DD-PBE0 on HSE06 geometries gives a defect pair of a vacant Al site and a Hf dopant on an Al site in wurtzite AlN (charge +1, spin 3/2, about Cs symmetry, nucleus: Al with 4 N at 1.87 to 1.88 Å, 1.87 Å from the atom with the most spin, mean of 2 alike) (remark: the ground state is unsure; the isotropic part lacks core polarization) an isotropic ²⁷Al hyperfine coupling a of -9.49 MHz and an axial ²⁷Al hyperfine coupling b (A∥ = a + 2b) of 0.39 MHz. DD-PBE0 on HSE06 geometries predicts that Mo on Al's site in alpha-Al2O3 (R-3c) (charge +1, spin 1, about C1 symmetry, nucleus: Al with 6 O at 1.82 to 2.01 Å, 2.87 Å from the atom with the most spin) (remark: the isotropic part lacks core polarization) has an isotropic ²⁷Al hyperfine coupling a of 5.63 MHz and an axial ²⁷Al hyperfine coupling b (A∥ = a + 2b) of 0.81 MHz.